When perovskite bismuth indate in Pna2_1 is calculated with GGA-PBEsol, the lowest zone-center optical phonon frequency (negative if imaginary) is 63.94 1/cm. When Cu3Ir4Ga2 in P-3m1 is calculated with MACE-MPA-0 (machine-learned potential), the lowest zone-center optical phonon frequency (negative if imaginary) is 71.48 1/cm. When GaTaTiC in P-3m1 ((0001)-plane biaxial strain: +3%, cell clamped out of plane) is calculated with r²SCAN, the lowest zone-center optical phonon frequency (negative if imaginary) is 72.35 1/cm. When TaSi2 in Cmcm (on the lattice of HfSi2) is calculated with GGA-PBEsol, the lowest zone-center optical phonon frequency (negative if imaginary) is 40.16 1/cm. We ran HSE on ordered Mg0.5Zn0.5S0.75Te0.25 in Cmmm and found that its lowest zone-center optical phonon frequency (negative if imaginary) is -118.3 1/cm. When SrCuP in P63/mmc is calculated with r²SCAN, the lowest zone-center optical phonon frequency (negative if imaginary) is 97.39 1/cm. When tetradymite-type Sb2SeTe2 (applied [1-100]–[0001] shear of +2.25%) is calculated with PET-OMAD-S+D3(BJ) (machine-learned potential), the lowest zone-center optical phonon frequency (negative if imaginary) is 49.26 1/cm. When PdPtCo2Si2 in P4mm is calculated with r²SCAN, the lowest zone-center optical phonon frequency (negative if imaginary) is 100.5 1/cm. When Zn2IrAl in I-4m2 is calculated with PET-OMat-S (machine-learned potential), the lowest zone-center optical phonon frequency (negative if imaginary) is 104.5 1/cm. We ran AM05 on RuBaP in P4/nmm and found that its lowest zone-center optical phonon frequency (negative if imaginary) is 72.71 1/cm. When Ni4BC in P4/mmm (constrained to the Ag4BC lattice) is calculated with GGA-PBEsol, the lowest zone-center optical phonon frequency (negative if imaginary) is -280.6 1/cm. When C49 TiSi2 in Cmcm is calculated with HSE, the lowest zone-center optical phonon frequency (negative if imaginary) is 199.5 1/cm. We ran PET-OMAD-S (machine-learned potential) on wurtzite CdS in P63mc (-1.5% uniaxial strain along [1-100]) and found that its lowest zone-center optical phonon frequency (negative if imaginary) is 41.03 1/cm. We ran rVV10 on hexagonal Sb2Te in P-3m1 (+1% isotropic strain within the (0001) plane) and found that its lowest zone-center optical phonon frequency (negative if imaginary) is 25.82 1/cm. We ran PET-OMat-S (machine-learned potential) on Li6S2Se in I4/mmm and found that its lowest zone-center optical phonon frequency (negative if imaginary) is 115.3 1/cm. We ran GGA-PBEsol on Ba2NiCu in R3m and found that its lowest zone-center optical phonon frequency (negative if imaginary) is 48.65 1/cm, its phonon contribution to the basal-plane electrical resistivity at 300 K is 49.54 micro-ohm cm, its c-axis electron-phonon resistivity at 300 K is 50.44 micro-ohm cm, its electron-phonon coupling parameter is 0.484 and its electronic mean free path ℓ at 300 K is 3.985 nm. We ran GGA-PBEsol on β-mercury sulfide in F-43m (+0.5% [001] uniaxial strain) and found that its lowest zone-center optical phonon frequency (negative if imaginary) is 174.9 1/cm. When AuIn2 in Fm-3m (-0.75% uniaxial strain along [110]) is calculated with HSE, the lowest zone-center optical phonon frequency (negative if imaginary) is 111.7 1/cm. When CaCu2 in Imma is calculated with HSE, the lowest zone-center optical phonon frequency (negative if imaginary) is 96.47 1/cm. We ran r²SCAN on Zn2AlSbSO5 in P1 (constrained to the ScZn2SbSO5 lattice) and found that its lowest zone-center optical phonon frequency (negative if imaginary) is 52.98 1/cm. When Sn2SSe3 in C2/m is calculated with r2SCAN+D3(BJ), the lowest zone-center optical phonon frequency (negative if imaginary) is 41.11 1/cm. We ran r2SCAN+D3(BJ)-ATM on RhAgRb2H6 in P-3m1 (-3% isotropic strain within the (0001) plane) and found that its lowest zone-center optical phonon frequency (negative if imaginary) is 31.61 1/cm, its mean high-frequency relative permittivity is 3.589, its mean long-wavelength refractive index is 1.895 and its linear birefringence (e-ray index minus o-ray index) is 0.393. When HfNa2Cl4Br2 in I4/m is calculated with PET-OMAD-S (machine-learned potential), the lowest zone-center optical phonon frequency (negative if imaginary) is -48.87 1/cm. When WC-type ruthenium monoboride is calculated with PET-OMAD-S (machine-learned potential), the lowest zone-center optical phonon frequency (negative if imaginary) is 567.5 1/cm. When ordered YSc0.5In0.5N2 in P4/mmm (-0.5% isotropic strain within the (001) plane) is calculated with BEEF-vdW, the lowest zone-center optical phonon frequency (negative if imaginary) is -185.1 1/cm. When ordered Hf0.5Ti1.5CAs in P3m1 is calculated with MACE-MPA-0 (machine-learned potential), the lowest zone-center optical phonon frequency (negative if imaginary) is 88.12 1/cm. We ran MACE-MPA-0+D3(BJ) (machine-learned potential) on O1-nickel dioxide (applied [11-20]–[0001] shear of +4.5%) (remark: doubtful: it relaxed to a cell whose proportions differ from the given one's by over 8%) and found that its lowest zone-center optical phonon frequency (negative if imaginary) is 432.1 1/cm. We ran PET-MAD-S 1.6 (machine-learned potential) on lanthanum tantalate (LaTaO4) in Cmc2_1 ((100)-plane biaxial strain: +3%, cell clamped out of plane) and found that its lowest zone-center optical phonon frequency (negative if imaginary) is 51.93 1/cm. When RuAgNb in P6_3/mmc is calculated with GGA-PBEsol, the lowest zone-center optical phonon frequency (negative if imaginary) is -64.51 1/cm. We ran GGA-PBEsol on LuWF6 in Fm-3m and found that its lowest zone-center optical phonon frequency (negative if imaginary) is 56.04 1/cm. We ran r2SCAN+D3(BJ) on Mo3S4SeTe in Cm and found that its lowest zone-center optical phonon frequency (negative if imaginary) is 98.40 1/cm. We ran HSE on ordered CaTiSn0.5Si0.5O5 in C2 and found that its lowest zone-center optical phonon frequency (negative if imaginary) is -177.8 1/cm.